1. monoclinic RuP4 in C2/c: DFT-PBE net magnetization 0.00 μB per atom